Simulation summary

| crystal | space group | system | functional | remark | result |
|---|---|---|---|---|---|
| zirconium niobium carbide (ZrNbC2) | P4/mmm | cell parameters taken from TiNbC2 | PBE | - | average DOS within approximately ±0.2 eV of the Fermi level 0.287 states/eV per atom; mean Fermi velocity ⟨v_F⟩ 7.045 10⁵ m/s |
| scandium indium gallium nitride (ScInGaN3) | Imm2 | - | B3LYP | - | calculated minimum vertical band gap 2.981 eV |
| indium gallium nitride (InGaN2) | Pmc21 | - | GFN1-xTB (tight binding) | - | average volume per atom 14.9 Å³ per atom |
| titanium bismuth aluminum oxide (TiBiAl2O6) | P4/mmm | - | PBEsol | - | average volume per atom 9.9 Å³ per atom |
| simple cubic Bi | - | - | SCAN | doubtful | mean Fermi velocity ⟨v_F⟩ 17.75 10⁵ m/s |
| Li2TaNbO6 | Amm2 | at 10 GPa | PBEsol | - | maximum first-shell bond length around niobium 1.956 angstrom; relative volume change -10.92 % |
| Pt3Al intermetallic | Pm-3m | - | r2SCAN | - | average DOS within approximately ±0.2 eV of the Fermi level 0.635 states/eV per atom; mean Fermi velocity ⟨v_F⟩ 4.049 10⁵ m/s |
| BaCaMg4P4 | P2/m | - | rSCAN | - | average volume per atom 23.3 Å³ per atom |
| As2 Ga3 P1 | P63mc | - | PBEsol | - | density ρ 4.958 g cm⁻³; average nearest-neighbour interatomic distance 2.401 angstrom; unit cell dimension a 3.936 angstrom; c-axis lattice parameter 19.47 angstrom |
| Eu3PdNiAg intermetallic | P21/m | - | PBE+U | - | net magnetization 3.57 μ_B/atom |
| Al1 B2 Ga1 N4 | Amm2 | ε_[100] = -1%, uniaxial | SevenNet-l3i5+D3(BJ) (machine-learned potential) | - | average volume per atom 8.2 Å³ per atom |
| scandium lutetium oxide (ScLuO3) | P3m1 | +0.8% (0001) biaxial strain | PBEsol | - | lowest Γ-point phonon frequency excluding acoustic modes (imaginary reported as negative) 150.1 1/cm; average electronic part of the relative permittivity 4.776; zero-frequency electronic refractive index (directional average) 2.185; refractive index difference n_e − n_o -0.058 |
| CsBiMo2O8 | P-3m1 | on the lattice of CsInMo2O8 | WC | - | calculated band gap 3.24 eV |
| α-BiB3O6 | C2 | +2.25% biaxial strain in the (100) plane, other dimensions held | PBE | - | average nearest-neighbour interatomic distance 1.461 angstrom; shortest B–X distance (X in the first shell) 1.348 angstrom; maximum first-shell bond length around boron 1.513 angstrom |
| Ge5 Si3 | Pmm2 | ε_[100] = +1.5%, uniaxial | HSE06@PBE | - | calculated band gap 0.89 eV |
| InAlO3 | C2/m | +4.5% uniaxial strain along [001], other dimensions held | WC | - | average electron effective mass 0.27 m_e |